Formula & Symmetry & System & Functional & Remark & Result & experiment \\
\hline
MnFe2Co & Cmmm & +4.5% biaxial strain in the (100) plane & SCAN & - & density of states within about 0.2 eV of the Fermi level 0.666 states/eV per atom; mean Fermi velocity 4.092 10⁵ m/s; spin polarisation near the Fermi level -6.04 %; largest spin moment on one atom 2.613 μB & - \\
W3Mo3B2P2 & Amm2 & - & PBE & - & density of states within about 0.2 eV of the Fermi level 0.547 states/eV per atom & - \\
TiP-type HfP & - & - & RPBE & doubtful: the average over energy may be far from the value at the Fermi level itself, and can even change the other way & density of states within about 0.2 eV of the Fermi level 0.264 states/eV per atom & - \\
hexagonal WC & - & - & PBEsol+SOC & - & density of states within about 0.2 eV of the Fermi level 0.156 states/eV per atom; mean Fermi velocity 4.737 10⁵ m/s & - \\
FeCo & Cmmm & +3% uniaxial strain along [100] & PBEsol & - & density of states within about 0.2 eV of the Fermi level 0.914 states/eV per atom; mean Fermi velocity 3.597 10⁵ m/s; spin polarisation near the Fermi level -61.81 %; largest spin moment on one atom 2.577 μB; energy relative to the unstrained cell 3.885 meV/atom; uniaxial stress, positive in tension 3.905 GPa & unstrained FeCo (Pm-3m): ordered moment 2.9 μB (for Fe) \\
WVN2 & Pmm2 & on the lattice of NbVN2 & PBEsol & - & density of states within about 0.2 eV of the Fermi level 0.495 states/eV per atom; mean Fermi velocity 3.840 10⁵ m/s & - \\
MgCu & Pm-3m & +2.25% shear strain between [001] and [110] & AM05 & - & density of states within about 0.2 eV of the Fermi level 0.291 states/eV per atom; mean Fermi velocity 11.56 10⁵ m/s; energy relative to the unstrained cell 1.488 meV/atom; shear stress 1.424 GPa & - \\
RuZrSr2O6 & I4/m & -1.6% biaxial strain in the (100) plane & PBE & - & density of states within about 0.2 eV of the Fermi level 0.265 states/eV per atom; spin polarisation near the Fermi level -98.60 %; largest spin moment on one atom 1.072 μB; energy relative to the unstrained cell 6.637 meV/atom; mean in-plane stress, positive in tension -5.059 GPa & - \\
KDyS2 & R-3m & - & PBE & - & density of states within about 0.2 eV of the Fermi level 1.195 states/eV per atom; mean Fermi velocity 0.557 10⁵ m/s; spin polarisation near the Fermi level -99.99 %; largest spin moment on one atom 4.746 μB & - \\
SiSn & I-4m2 & - & r2SCAN & - & density of states within about 0.2 eV of the Fermi level 0.388 states/eV per atom; mean Fermi velocity 12.63 10⁵ m/s & - \\
Ru2SrBaO6 & Fm-3m & - & PBEsol & - & density of states within about 0.2 eV of the Fermi level 0.564 states/eV per atom; spin polarisation near the Fermi level 8.43 %; largest spin moment on one atom 0.999 μB & - \\
ZnPdMg2 & P4/mmm & -3% uniaxial strain along [110] & r2SCAN & - & density of states within about 0.2 eV of the Fermi level 0.305 states/eV per atom & - \\